Simulation summary

| Formula | Symmetry | Case | Method | Result |
|---|---|---|---|---|
| orthorhombic Sr₅Sn₂As₆ | Pbam, orthorhombic | - | r2SCAN+rVV10 | upper limit of the phonon spectrum 231 cm^-1; highest Γ-point LO phonon wavenumber 230 cm^-1; first moment of the normalized phonon density of states 126 cm^-1; equivalent Debye temperature for the first phonon frequency moment 241 K; widest phononic band gap 0 cm^-1; zero-point energy 23.4 meV per atom |
| α-platinum dioxide | P3̄m1, trigonal | at 300 K | r2SCAN+rVV10 | upper cut-off frequency enclosing 50% of the integrated spectral thermal conductivity κ(ω) 140 cm^-1; upper cut-off frequency enclosing 90% of the integrated spectral thermal conductivity κ(ω) 212 cm^-1 |
| vacancy-ordered double perovskite cesium hafnium iodide | - | - | r2SCAN+rVV10 | Cs-projected ⟨ωph⟩ 43 cm^-1; Hf-projected ⟨ωph⟩ 105 cm^-1; I-projected ⟨ωph⟩ 74 cm^-1 |
| BaSe2F10 | C2/c | electrons | r2SCAN + SOC | thermopower at 300 K for a doping level of 1e+18 cm⁻³ -681 μV/K; thermopower at 300 K for a doping level of 1e+19 cm⁻³ -483 μV/K; thermopower at 300 K for a doping level of 1e+20 cm⁻³ -288 μV/K; thermopower at 300 K for a doping level of 1e+21 cm⁻³ -110 μV/K |
| tetragonal Zr₂TiNi₄Sb₄ | I4̄2m, tetragonal | conduction electrons | HSE06 + SOC | maximum S²σ/τ at 300 K 10 ×10¹⁰ W/(m K² s); maximum S²σ/τ at 600 K 34 ×10¹⁰ W/(m K² s); maximum S²σ/τ at 900 K 63 ×10¹⁰ W/(m K² s) |
| monoclinic CaLaFeTiO₆ | Pc, monoclinic | - | r2SCAN+U | rms atomic displacement of calcium per Cartesian direction at 298 K 0.085 Å; rms atomic displacement of lanthanum per Cartesian direction at 298 K 0.074 Å; rms atomic displacement of iron per Cartesian direction at 298 K 0.062 Å; rms atomic displacement of titanium per Cartesian direction at 298 K 0.062 Å; rms atomic displacement of oxygen per Cartesian direction at 298 K 0.081 Å |
| orthorhombic Ru₇IrO₁₆ | Immm, orthorhombic | at 300 K | r2SCAN meta-GGA | cubic force at classical thermal amplitudes (% of harmonic) 13; four-phonon percentage of the total scattering rate of heat-carrying phonons 3 |
| gamma-molybdenum monocarbide | P6̄m2, hexagonal | - | r2SCAN meta-GGA | (1/ρ)(dρ/dT) at 300 K 0.54 % per K; electrical resistivity at 77 K 0.33 micro-ohm cm; resistivity of a 8 nm nanowire along the most favorable of the three axes at 300 K 22 micro-ohm cm; current-weighted electron mean free path at 300 K 23 nm; Drude lifetime τD at T = 300 K 33 fs; Wiedemann–Franz electronic thermal conductivity at 300 K 87 W m-1 K-1 |